DFT results

AgAuAl2O4 in P-6m2 by hybrid DFT (HSE06) → theoretical minimum direct band gap 2.693 eV
Mg2ZnO3 in I4/mmm, -1.2% axial strain in the [110] direction by hybrid DFT (HSE06) → theoretical minimum direct band gap 5.201 eV
Cd3Mg2S4Se in R3m by DD-RSH-CAM+SOC → theoretical minimum direct band gap 2.566 eV
Cs2SiS3 in C2/m, -2.25% uniaxial strain along [010] by SCAN0 → theoretical minimum direct band gap 5.004 eV
HgAlSeI in P3m1 by DD-RSH-CAM → theoretical minimum direct band gap 2.454 eV
Pb5Se3Te2 in C2/m by HISS+SOC → theoretical minimum direct band gap 0.302 eV
Sr2ScO3H in I4mm, fixed Sr2AlO3H cell by DD-r2SCANH → theoretical minimum direct band gap 6.814 eV
Cd2Zn3SSe4 in R3m by DFT (LDA) → theoretical minimum direct band gap 0.536 eV
Pb6ZnS2Se5 in R3m by hybrid DFT (HSE06) → theoretical minimum direct band gap 1.823 eV, hole effective mass (harmonic mean over directions) 0.766 mₑ
ZrRhBi in F-43m, +1% biaxial strain in the (001) plane by RS-DDH → theoretical minimum direct band gap 1.312 eV
Cd3PI3 in Pm by GLLB-SC → theoretical minimum direct band gap 2.463 eV
Li2SnBr6 in R-3, at 4 GPa by HSE06+D3 → theoretical minimum direct band gap 3.221 eV